Calculated properties

[PBE] Ta₂O₅ (space group Pmmn, No. 59), +0.75% uniaxial strain along [010]: CBM effective mass = 0.46 mₑ
[PET-OMat-S (machine-learned potential)] Au2GeS3 (space group Cc): volume per atom = 25.2 Å³ per atom